Within HSE12s, AgMg6Ni2 (space group P-3m1) (on the lattice of Mg6Ir2Ag) is found to have a DOS near EF (about ±0.2 eV) of 0.351 states/eV per atom.

AgAlSr2 (space group P21/m) was studied in WC, where its V/N equals 31.3 Å³/atom.